First-principles data

* Ca3Ir2Ge4 (C2/m), Mn substituting for Ir, 1 in 8: vdW-DF2 density of states within about 0.4 eV of the Fermi energy 0.481 states/eV per atom, DOS spin polarization near EF -5.29 %, total spin magnetic moment of the cell 1.611 μ_B, largest on-site spin moment 1.820 μ_B
* TaPt2 (I4/mmm), (001) surface, 8.4 Å film: r2SCAN meta-GGA WF 5.34 eV
* Ca2Cu4PSi3 (P4mm), As dopant on a P site (As(P)), on 1 of 4 sublattice sites: DFT (PBEsol) substitution energy 0.36 eV
* ε-OTi, Ag dopant on a Ti site (Ag(Ti)) (3-fold site), on 1 of 18 sublattice sites: r2SCAN meta-GGA unit-cell parameter a 5.016 Å, lattice parameter c 2.865 Å, mean dopant–neighbour distance over the 3 closest atoms 2.230 Å, ΔV_atom/V_atom 1.435 %
* Hg3Mg2Te7Zn2 (P1): DFT (PBEsol) calculated largest energy gap near the Fermi level 0.463 eV, calculated HOMO-LUMO gap 0.463 eV
* Mg2O7V2 (C2/m): DFT (PBEsol) (remark: without LO-TO splitting) highest Γ-point phonon frequency 911 cm^-1
* C2GeInTi4 (P-6m2): r2SCAN meta-GGA density of states within about 0.4 eV of the Fermi energy 0.382 states/eV per atom
* C3In2N3Ti8 (P-3m1), Al dopant on an In site (Al(In)), 12.5% Al-doped: HSE06 hybrid DFT density of states within about 0.4 eV of the Fermi energy 0.254 states/eV per atom
* Cd6MgS3Te4 (R3m), neutral vacant Te site (Va(Te)) (site 3 of 4), periodic cell with 42 atoms: HSE06 hybrid DFT calculated largest energy gap near the Fermi level 0.776 eV, calculated HOMO-LUMO gap 0.776 eV
* IrRhSr6 (Amm2), neutral C interstitial (C(i)), periodic cell with 24 atoms: r2SCAN+D3(BJ) density of states within about 0.4 eV of the Fermi energy 0.639 states/eV per atom
* CCdN2 (R-3m), (10-10) slab, 6.1 Å thick film: r2SCAN meta-GGA average nearest-neighbor distance ⟨dNN⟩ 1.451 Å, slab thickness between the outermost nuclei 7.089 Å, min. internuclear distance 1.211 Å
* Ti3Cu2AgS8 (R-3m): HISS+SOC density of states within about 0.4 eV of the Fermi energy 0.229 states/eV per atom, enthalpy of mixing ΔH_mix from the R-3m end members Ti3Cu3S8 and Ti3Ag3S8 6.013 meV atom⁻¹
* Ga3N2P (I-4m2), neutral vacant P site (Va(P)), 30 atoms per supercell, pure elements as reference: r2SCAN meta-GGA formation energy E_f 0.66 eV
* monoclinic F6KRb2Y, neutral Xe interstitial (Xe(i)), 40 atoms per supercell, pure elements as reference: r2SCAN+rVV10 (remark: doubtful: it includes the strain energy of another functional's geometry) formation energy E_f 1.13 eV
* BMn2Rh6 (Fm-3m), (111) slab, 17.9 Å thick film: r2SCAN+rVV10 (remark: doubtful: it includes the strain energy of another functional's geometry) γ_surf 2.40 J m-2
* AgAu4Sn3Sr2 (P-4m2): r2SCAN+SOC density of states within about 0.4 eV of the Fermi energy 0.360 states/eV per atom
* Ge4La2PdRh (Amm2), (110) slab, 7.7 Å thick film: HISS WF 3.72 eV
* In6N3PAs2 (P31m): MS-B86bl (remark: doubtful: it includes the strain energy of another functional's geometry) ΔHf 0.22 eV per atom
* CdS3Zn2 (R3m), neutral vacant S site (Va(S)) (next to 1 Cd and 3 Zn), periodic cell with 24 atoms: GW (G0W0 from PBEsol) calculated largest energy gap near the Fermi level 2.161 eV, calculated HOMO-LUMO gap 2.161 eV
* CuInTeS (P1): vdW-DF2 calculated bandgap 0.00 eV
* S8Zr5 (R-3m), neutral vacant Zr site (Va(Zr)) (site 2 of 3), periodic cell with 26 atoms: HSE06 hybrid DFT density of states within about 0.4 eV of the Fermi energy 0.189 states/eV per atom
* ordered Ba0.5Sr0.25Ca0.25S (P2/m), Se dopant on a S site (Se(S)) (next to 3 Ba, 2 Ca and 1 Sr), 6.25% Se-doped: r2SCAN meta-GGA calculated largest energy gap near the Fermi level 2.531 eV, calculated HOMO-LUMO gap 2.531 eV
* MgPtCu4 (F-43m), Ag substituting for Mg, 1 in 4: rev-vdW-DF2 (remark: doubtful: it includes the strain energy of another functional's geometry) substitution energy 1.22 eV
* Au5In3 (Cmcm), Pb dopant on an In site (Pb(In)) (7-fold site), on 1 of 12 sublattice sites: r2SCAN meta-GGA density of states within about 0.4 eV of the Fermi energy 0.298 states/eV per atom
* Heusler AlCu2Ti, Au dopant on an Al site (Au(Al)), on 1 of 8 sublattice sites: r2SCAN meta-GGA unit-cell parameter a 5.988 Å, mean dopant–neighbour distance over the 8 closest atoms 2.661 Å, ΔV_atom/V_atom 0.394 %
* Co2AlSi (Fm-3m), (110) surface, 5.9 Å film: BEEF-vdW (remark: doubtful: it includes the strain energy of another functional's geometry) γ_surf 1.74 J m-2
* MoNbTe8V2 (Pmm2), neutral H interstitial (H(i)), 24 atoms per supercell, pure elements as reference: r2SCAN meta-GGA (remark: doubtful: it includes the strain energy of another functional's geometry) formation energy E_f -0.38 eV
* AuGaSc (P-6m2), neutral Au antisite on the Sc site (Au(Sc)) (site 2 of 2), periodic cell with 36 atoms: r2SCAN+SOC density of states within about 0.4 eV of the Fermi energy 0.435 states/eV per atom
* AuCu2InSn4 (P-3m1), Pd substituting for Cu, 1 in 8: SCAN density of states within about 0.4 eV of the Fermi energy 0.405 states/eV per atom
* AlC2HfNb2 (P63/mmc), neutral vacant Hf site (Va(Hf)), periodic cell with 48 atoms: HSE06 hybrid DFT density of states within about 0.4 eV of the Fermi energy 0.240 states/eV per atom
* NaGdSe2 (R-3m): DFT-LDA largest on-site spin moment 6.903 μ_B
* AuMg2Rh (Fm-3m), (110) slab, 4.5 Å thick film: HSE06 hybrid DFT density of states within about 0.2 eV of the Fermi energy 0.259 states/eV per atom